First-principles data

CdI2-type VI2 (space group P-3m1) by r2SCAN+rVV10 → shear elastic modulus 12 GPa, Young's modulus E 31 GPa
Mo4Ta3Ti2 (space group P-3m1, #164) by DFT-r2SCAN → shear elastic modulus 56 GPa, Young's modulus E 154 GPa